Calculated properties

crystal	space group	case	functional	remark	result
Mn₂PbO₆ (112̄0) surface	P3̄1m	film thickness 7.4 Å	PBEsol	not the ground state	average nearest-neighbor distance ⟨d_NN⟩ 1.808 Å; distance between the top and bottom atomic planes of the slab 7.267 Å; shortest interatomic distance 1.597 Å
SnZrS₂Te₂	Pm	2D form, 1-layer	r²SCAN+D3(BJ)	doubtful	work function Φ 5.57 eV
potassium tribromide	R3̄m	neutral v_{Br} center (2-fold site), 32-atom supercell, Br-rich conditions	PBEsol	-	formation energy 1.52 eV
Ga₃Al₃In₂Te₄S₄	Cm	-	HSE06+D3	-	crystallographic density D_x 4.389 g/cc; average nearest-neighbor distance ⟨d_NN⟩ 2.501 Å; unit-cell parameter a 34.22 Å; cell length b 3.881 Å; c 6.732 Å; β (conventional cell) 101.3 degrees
Sn₂Al₂Ba	P4/nmm	-	PBEsol	doubtful	DOS within ~0.2 eV of E_F 0.388 states/eV per atom
Pd₇Sc₃ (100) surface	C2/m	film thickness 21.1 Å	r²SCAN+SOC	-	work function Φ 3.63 eV
stannite-type CZTSe	-	Al_{Cu} center, 1 of 8 replaced	r2SCAN	-	ΔE_sub -0.11 eV
Ir₆Sc₂B (111) surface	Fm3̄m	film thickness 4.6 Å	HSE06	doubtful: it includes the strain energy of another functional's geometry	surface energy 2.58 J/m^2
GaRh₂Mn (110) surface	Fm3̄m	film thickness 6.3 Å	LDA	-	DOS within ~0.2 eV of E_F 0.836 states/eV per atom; largest local spin magnetic moment μ_spin 3.975 μB
Cr₃Mo₄ (100) surface	I4/mmm	film thickness 7.5 Å	HSE06	-	DOS within ~0.2 eV of E_F 0.629 states/eV per atom
MgCs₂I₄	I4/mmm	-	PBEsol+D3	-	hole eff. mass (directional harmonic avg.) 1.220 m_e
KAgReBr3Cl3	P1	-	r2SCAN	-	crystallographic density D_x 4.089 g/cc; average nearest-neighbor distance ⟨d_NN⟩ 2.539 Å; unit-cell parameter a 6.689 Å; cell length b 6.823 Å; c 6.891 Å; average distance from Cl to the nearest atom 2.367 Å